{"compound": "cobalt tin fluoride (CoSnF6)", "space_group": "R-3", "method": "PBEsol", "heat of formation [eV per atom]": -2.17}
{"compound": "yttrium cobalt nickel arsenide (YCoNiAs2)", "space_group": "P4/nmm", "method": "r²SCAN", "heat of formation [eV per atom]": -0.82}
{"compound": "Ba5Ga intermetallic", "space_group": "P4/mmm", "method": "HSE06", "remark": "doubtful: it includes the strain energy of another functional's geometry", "heat of formation [eV per atom]": -0.11}
{"compound": "ordered Hf0.5Zr1.5SnAs", "space_group": "P3m1", "method": "r2SCAN+SOC", "heat of formation [eV per atom]": -0.86}
{"compound": "ordered Sn0.25Ge0.75S", "space_group": "R-3m", "method": "PBEsol", "heat of formation [eV per atom]": -0.31}
{"compound": "CdCrSi4O10", "space_group": "P4/ncc", "method": "PBEsol", "heat of formation [eV per atom]": -2.43}
{"compound": "strontium lead tin sulfide (Sr4PbSnS6)", "space_group": "C2/m", "method": "PBEsol", "heat of formation [eV per atom]": -1.62}
{"compound": "Hf5MoCu2 intermetallic", "space_group": "I4/mmm", "method": "MACE-MPA-0 (machine-learned potential)", "heat of formation [eV per atom]": -0.04}
{"compound": "Sr3Mg2P4", "space_group": "C2/m", "method": "r²SCAN", "heat of formation [eV per atom]": -1.15}
{"compound": "IrCo4Ag", "space_group": "P3m1", "method": "r²SCAN", "heat of formation [eV per atom]": 0.17}
{"compound": "cesium lead telluride (Cs2PbTe2)", "space_group": "Ibam", "method": "PET-OMAD-S+D3(BJ) (machine-learned potential)", "heat of formation [eV per atom]": -0.74}
{"compound": "Au4Pb intermetallic", "space_group": "I4/mmm", "method": "r²SCAN", "heat of formation [eV per atom]": 0.20}
{"compound": "NiSi (nickel monosilicide)", "space_group": "Pmmn", "method": "vdW-DF-cx", "remark": "doubtful: it includes the strain energy of another functional's geometry", "heat of formation [eV per atom]": -0.50, "experimental value": "NiSi (Pnma): formation enthalpy -20.5 kcal/mol (298 K)"}
{"compound": "Sc4PtCo2Ga intermetallic", "space_group": "R-3m", "method": "r²SCAN", "heat of formation [eV per atom]": -0.71}
{"compound": "LaCrGe3", "space_group": "P63/mmc", "method": "PBE", "heat of formation [eV per atom]": -0.45}
{"compound": "TaW6Ru intermetallic", "space_group": "P4/mmm", "method": "rSCAN", "heat of formation [eV per atom]": 0.05}
{"compound": "uranium gold phosphide (UAuP2)", "space_group": "I4/mmm", "method": "PET-OMat-S (machine-learned potential)", "heat of formation [eV per atom]": -0.56}
{"compound": "AgIn5 intermetallic", "space_group": "I4/mcm", "method": "r²SCAN", "heat of formation [eV per atom]": -0.01}
{"compound": "ScGaB2O6", "space_group": "R-3", "method": "HSE06", "heat of formation [eV per atom]": -2.71}
{"compound": "CsRbAs2O5", "space_group": "P1", "method": "PBEsol", "heat of formation [eV per atom]": -1.58}
{"compound": "titanium telluride (Ti5Te8)", "space_group": "C2/m", "method": "LAK", "remark": "doubtful: it includes the strain energy of another functional's geometry", "heat of formation [eV per atom]": -0.68}
{"compound": "cadmium tin magnesium oxide (CdSnMg2O4)", "space_group": "Pmm2", "method": "MS0", "remark": "doubtful: it includes the strain energy of another functional's geometry", "heat of formation [eV per atom]": -1.70}
{"compound": "2H-VTe2", "space_group": "P63/mmc", "method": "HSE06+D3(BJ)", "heat of formation [eV per atom]": -0.43}
{"compound": "ordered La4SbTe2Se0.5S0.5", "space_group": "C2/m", "method": "r²SCAN", "heat of formation [eV per atom]": -1.89}
{"compound": "CaB2Te4", "space_group": "I4/m", "method": "RPA@r2SCAN", "heat of formation [eV per atom]": -0.28}
{"compound": "ordered Sn0.2Ge0.8Se0.2Te0.8", "space_group": "I4/mmm", "method": "LDA", "remark": "doubtful: it includes the strain energy of another functional's geometry", "heat of formation [eV per atom]": -0.16}
{"compound": "ordered Ta0.5Nb0.5Rh3", "space_group": "P4/mmm", "method": "AM05", "remark": "doubtful: it includes the strain energy of another functional's geometry", "heat of formation [eV per atom]": -0.57}
{"compound": "NaBrI6", "space_group": "R-3m", "method": "HSE06", "remark": "doubtful: it includes the strain energy of another functional's geometry", "heat of formation [eV per atom]": -0.49}
{"compound": "Nb2MnIr2NiAl2", "space_group": "P-4m2", "method": "LDA", "remark": "doubtful: it includes the strain energy of another functional's geometry", "heat of formation [eV per atom]": -0.53}
{"compound": "MgZn2S3", "space_group": "P-3m1", "method": "PBEsol", "heat of formation [eV per atom]": -0.85}
{"compound": "cadmium aluminum selenide (Cd3Al2Se6)", "space_group": "R3", "method": "PBEsol", "heat of formation [eV per atom]": -0.66}
{"compound": "MgIn2O4 (magnesium indate)", "space_group": "Cmce", "method": "MS1", "heat of formation [eV per atom]": -1.84}